[HSE06] C16H10Cu3N7S3 (P1): theoretical band gap = 2.42 eV
[r2SCAN] GaCuY2 (P2_1/m): states at the Fermi level per eV per atom of its element (Y 4d) = 0.75, states at the Fermi level per eV per atom of its element (Cu 3d) = 0.096, states at the Fermi level per eV per atom of its element (Ga 4s) = 0.020, states at the Fermi level per eV per atom of its element (Ga 4p) = 0.40